r²SCAN gives bromellite (BeO) (-0.75% axial strain in the [0001] direction) a softest optical mode frequency at q = 0 (negative if unstable) of 340.7 cm⁻¹, a mean κ_lat (T = 300 K) of 365.3 W/m-K, a lattice thermal conductivity κ⊥ (normal to c) at 300 K of 364.5 W/m-K, a κL along the c axis at 300 K of 366.9 W/m-K and an isotropic average of the lattice thermal conductivity tensor at 300 K in the absence of isotopic disorder of 373.8 W/m-K. When unstrained BeO (P63mc) is measured, the thermal conductivity is 250 W/(m K) (substrate) and the thermal conductivity is 272 W/(m K) (ceramic, 300 K, 2% porosity). When unstrained BeO (bromellite, P63mc) is measured, the thermal conductivity is 370 W/(m K) (in the basal plane).
PET-OMat-S (machine-learned potential) predicts that hcp Fe (P63/mmc) (-1.5% biaxial strain in the (11-20) plane) has a softest optical mode frequency at q = 0 (negative if unstable) of 273.7 cm⁻¹.